compound, case, functional, remark, lowest harmonic frequency in the band [cm-1], harmonic vibrational frequency of the band's highest mode [cm-1]
"Si(100)-(2×1), with one NH2 and one H on each dimer, and every NH2 on the same side of the row", "band of the symmetric C-H stretch of CH3 bonded to Si (3 modes per cell) at the reacting site after the step N-H* + SiMe3(NMe2) → N-SiMe3* + HNMe2, 1.2 nm² cell", r²SCAN+rVV10, the product may have lower forms, 2999, 3014